DFT results

We ran DFT-r2SCAN on the (100) face of K₇CuSc₈Cl₁₆F₁₆ (#42) and found that its E_vac − E_VBM is 4.72 eV.

When the (101̄4) face of YBO₃ (#167) is calculated with DFT-r2SCAN, the E_vac − E_VBM is 6.19 eV.

We ran vdW-DF3-opt2 on the (0001) face of NaBiCl₆ (#148) and found that its E_vac − E_VBM is 8.02 eV.

When the (112̄) face of RaSeS (#2) is calculated with r²SCAN+rVV10, the E_vac − E_VBM is 4.87 eV.

When the (10-14) surface of LuScN2 (R-3m) is calculated with DFT-r2SCAN, the E_vac − E_VBM is 3.43 eV.

When the (001) face of ThOTe (#129) is calculated with r²SCAN+rVV10, the E_vac − E_VBM is 5.70 eV.

When the (22-1) surface of CaSnS3 (C2/c) is calculated with r²SCAN+rVV10, the E_vac − E_VBM is 6.11 eV.

When the (010) surface of ZnAlF5 (Immm) is calculated with DFT-r2SCAN, the E_vac − E_VBM is 9.93 eV.

When the (101) surface of Li2BaGe (Pmmn) is calculated with DFT-PBE, the E_vac − E_VBM is 2.75 eV.

We ran r²SCAN+rVV10 on the (010) face of CsBaInTe₃ (#63) and found that its E_vac − E_VBM is 3.52 eV.

When the (010) surface of Y2HgSe4 (P2/c) is calculated with r²SCAN+rVV10, the E_vac − E_VBM is 6.23 eV.

When the (112) face of PbS₂ (#140) is calculated with r²SCAN+rVV10, the E_vac − E_VBM is 4.30 eV.

When the (010) face of BaOsO₅ (#8) is calculated with r²SCAN+rVV10, the E_vac − E_VBM is 7.05 eV.

We ran r²SCAN+rVV10 on the (311) surface of Na2CoIrS4 (C2/m) (no spin) and found that its E_vac − E_VBM is 4.30 eV.

We ran r²SCAN+rVV10 on the (100) face of LiAgO₂ (#14) and found that its E_vac − E_VBM is 4.42 eV.

We ran r²SCAN+rVV10 on the (001) face of Tl₂BaF₄ (#139) and found that its E_vac − E_VBM is 5.70 eV.

When the (101̄2) face of Sc₂AlF₉ (#164) is calculated with DFT-r2SCAN, the E_vac − E_VBM is 10.14 eV.

When the (01-11) surface of Y2O2Se (P-3m1) is calculated with DFT-r2SCAN, the E_vac − E_VBM is 4.92 eV.

When the (010) surface of MgBe2O3 (Cmc21) is calculated with DFT-r2SCAN, the E_vac − E_VBM is 6.57 eV.

We ran r²SCAN+rVV10 on the (001) face of Y₂HgS₄ (#2) and found that its E_vac − E_VBM is 6.52 eV.

When the (010) face of Ca₂CeO₄ (#55) is calculated with DFT-r2SCAN, the E_vac − E_VBM is 4.76 eV.

We ran r²SCAN+rVV10 on the (001) face of Ta₃O₄F₇ (#12) and found that its E_vac − E_VBM is 10.62 eV.

We ran r²SCAN+rVV10 on the (112) surface of tetragonal KN3 (I4/mcm) and found that its E_vac − E_VBM is 4.94 eV.

When the (0001) face of CaI₂ (#164) is calculated with rev-vdW-DF2, the E_vac − E_VBM is 6.77 eV.

When KF (Fm-3m) is measured, the ionisation energy is 10.44 eV (photoelectric threshold). When the (100) face of B1 KF is calculated with r²SCAN+rVV10, the E_vac − E_VBM is 6.39 eV.

When the (011̄2) face of BaHgO₂ (#166) is calculated with r²SCAN+rVV10, the E_vac − E_VBM is 4.57 eV.

We ran rev-vdW-DF2 on the (100) surface of Ca2Pb (Pnma) and found that its E_vac − E_VBM is 2.97 eV.

When the (01-12) surface of HgSnF6 (R-3) is calculated with rev-vdW-DF2, the E_vac − E_VBM is 9.64 eV.

When the (001) face of CaAgSb (#129) is calculated with r²SCAN+rVV10, the E_vac − E_VBM is 2.54 eV.

When HgSe (F-43m) is measured, the ionisation energy is 5.8 eV (photoelectric threshold). We ran DFT-PBE on the (001) surface of zinc-blende HgSe (F-43m) and found that its E_vac − E_VBM is 5.32 eV.

We ran r²SCAN+rVV10 on the (001) face of Rb₂Si₅O₁₁ (#5) and found that its E_vac − E_VBM is 5.60 eV.

We ran r²SCAN+rVV10 on the (100) face of CdSb₂O₆ (#136) and found that its E_vac − E_VBM is 8.28 eV.